Calculations on NiIrGe(001) surface (P4/nmm) (d_slab = 18.3 Å) with PBE yield an E_vac − EF of 4.85 eV.
With PET-OMat-S (machine-learned potential), we obtain for Ti4CN3 (C2/m) a Hill shear modulus of 172.5 GPa, a Hill-averaged Young's modulus of 424.4 GPa, a VRH Poisson's ratio of 0.230, an aggregate compressional wave velocity VP of 9.712 km/s, a shear sound speed (polycrystalline) of 5.748 km/s and a θD^el of 887.0 K.
Calculations on the (10-10) surface of CsTlI2 (P-3m1) (18.0 Å film) with PBEsol yield a computed band gap Eg of 2.75 eV.
With PBEsol, we obtain for oP10-iron tetraboride(010) surface (d_slab = 7.9 Å) (remark: doubtful) an electronic density of states near the Fermi level (within about 0.2 eV) of 0.365 states/eV per atom.